Computed values

DFT-HSE06 gives a niobium atom occupying an antimony lattice site (Nb(Sb)) in trigonal Pd₂SbTe₃ (P-3) (sublattice concentration 1/6) a substitution energy of 1.5 eV.

DFT-r2SCAN gives monoclinic Mg₂Cd₂Zn₄AsTe₇ (Cm) (distant pair) an a-axis lattice constant of 27.21 Å, a b lattice parameter of 8.722 Å, a c lattice constant of 8.664 Å and a shortest As···As pair distance d_min of 7.769 Å.

DFT-HSE06 gives Ta2Ru3Si2 (R3m) a calculated largest gap near E_F of 0.879 eV and a calculated HOMO-LUMO gap of 0.879 eV.

DFT-PBEsol gives a neutral scandium vacancy defect (Vac(Sc)) in monoclinic La₂ScZrAs₄ (P2/m) (32 atoms/cell) a mean density of states in a window of roughly ±0.4 eV centred on E_F of 0.294 states/eV per atom.

mBEEF gives a slab model of the (100) surface of HfTi₂O (with a thickness of about 9 Å, orientation given in the ordered crystal's own axes) a work function of 4.1 eV.

DFT-HSE06 gives tetragonal CaZn₄Al₂(101) (I4/mmm) (12.3 Å thick layer) (remark: doubtful: it includes the strain energy of another functional's geometry) a surface energy of 0.8 J/m^2.

DFT-r2SCAN gives tetragonal PuTe₂(100) (P4/nmm) (10.9 Å thick layer) (remark: doubtful: it includes the strain energy of another functional's geometry) a surface energy of 0.5 J/m^2.

DFT-r2SCAN gives monoclinic AgCu₄(001) (C2/m) (4.1 Å thick layer) an average distance from each atom to its closest neighbor of 2.487 Å, a z_max − z_min of the slab's atomic positions of 3.022 Å and a minimum nearest-neighbour distance of 2.467 Å.

DFT-HSE06 predicts that a palladium atom occupying an iridium lattice site (Pd(Ir)) (next to 4 Ir, 6 Ta and 2 W) in orthorhombic Ta₃WIr₄ (Pmmm) (sublattice concentration 1/16) has a substitution energy of 0.7 eV.

DFT-PBEsol predicts that hexagonal Hf₂CSi (P6₃/mmc) has an incompressibility of 173 GPa.

r²SCAN+SOC gives tetragonal NbAuAl(100) (I4mm) (8.9 Å thick layer) a surface energy of 2.0 J/m^2.

DFT-PBEsol predicts that tetragonal CaCu₄Zn₂(101) (I4/mmm) (11.7 Å thick layer) has a surface energy of 1.4 J/m^2.

DFT-r2SCAN predicts that VB (I41/amd) has a mean density of states in a window of roughly ±0.2 eV centred on E_F of 0.320 states/eV per atom.

HSE06+D3 predicts that monoclinic Sn₂Mo₂S₅Se₃ (Cm) has an average volume per atom of 22 A^3/atom.

DFT-HSE06 gives orthorhombic MgAuAg₃ (Cmcm) a mean density of states in a window of roughly ±0.2 eV centred on E_F of 0.255 states/eV per atom.

DFT-r2SCAN gives orthorhombic PbCd₃Se₂TeS (Fmm2) an enthalpy of formation of -0.6 eV/atom.